TaCu (Pnma, No. 62) by HSE => density of states within about 0.2 eV of the Fermi energy 0.386 states/eV per atom
Ti2V2CN (Imm2, No. 44) by GGA-PBEsol => density of states within about 0.2 eV of the Fermi energy 0.507 states/eV per atom, polycrystalline shear modulus in the Voigt-Reuss-Hill approximation 112.5 GPa, polycrystalline Young's modulus (Hill) 284.7 GPa, Drude ħω_p (rms average over x, y and z) 3.279 eV, direction-averaged ρλ 14.97 10⁻¹⁶ Ω m², ν_H 0.266
Mn3Si (Pm-3n, No. 223) by GGA-PBEsol => density of states within about 0.2 eV of the Fermi energy 1.392 states/eV per atom, near-E_F spin polarization 36.07 %, polycrystalline shear modulus in the Voigt-Reuss-Hill approximation 114.8 GPa, polycrystalline Young's modulus (Hill) 301.8 GPa, elastic stiffness c11 450.8 GPa, elastic stiffness c12 179.7 GPa
Fe2AlSi (P4/mmm, No. 123) by MS-B86bl => density of states within about 0.2 eV of the Fermi energy 0.821 states/eV per atom, Fermi velocity averaged over the Fermi surface 2.786 10⁵ m/s
RuPdGaAl (F-43m, No. 216) by OFR2 => density of states within about 0.2 eV of the Fermi energy 0.379 states/eV per atom, Fermi velocity averaged over the Fermi surface 4.724 10⁵ m/s
Cu2HgSiSe2Te2 (Fmm2, No. 42) by LDA => density of states within about 0.2 eV of the Fermi energy 0.045 states/eV per atom
TaCu2In (Fm-3m, No. 225) by HSE => density of states within about 0.2 eV of the Fermi energy 0.364 states/eV per atom, Fermi velocity averaged over the Fermi surface 4.813 10⁵ m/s, polycrystalline shear modulus in the Voigt-Reuss-Hill approximation 52.71 GPa, polycrystalline Young's modulus (Hill) 141.7 GPa, elastic stiffness c11 191.1 GPa, elastic stiffness c12 131.5 GPa
V3MoSi2 (Fmm2, No. 42), on the lattice of Ta3MoSi2 by r2SCAN+SOC => density of states within about 0.2 eV of the Fermi energy 1.060 states/eV per atom